Simulation summary

formula, space group, case, functional, result
C20H20AsF6O4S12, P-1, at 1 GPa, rVV10, maximum first-shell H–neighbour separation r_max 1.101 Å; volume strain εV -5.247 %
C22H8S6, P-1, -, r2SCAN+D3(BJ), maximum first-shell H–neighbour separation r_max 1.083 Å
C₁₆H₂₂N₂O₄S, P1, at 4 GPa, rVV10, maximum first-shell H–neighbour separation r_max 1.098 Å; volume strain εV -15.65 %
LiH₄PCO₃, P2₁/c, -2.4% uniaxial strain along [010], r2SCAN+D3(BJ), maximum first-shell H–neighbour separation r_max 1.090 Å; mean strain normal to the load axis 0.768 %
C₂H₈FN₄O₄P, Cc, -, r2SCAN+D3(BJ), maximum first-shell H–neighbour separation r_max 1.033 Å
C7H4NiO2S7, C2/c, at 4 GPa, r2SCAN+D3(BJ), maximum first-shell H–neighbour separation r_max 1.089 Å; volume strain εV -15.30 %
C20H20F6O4PS12, P-1, -, r2SCAN+D3(BJ), maximum first-shell H–neighbour separation r_max 1.096 Å
C₁₂H₈AgN₅O₃, C2, at 4 GPa, r2SCAN+D3(BJ), maximum first-shell H–neighbour separation r_max 1.080 Å; volume strain εV -14.75 %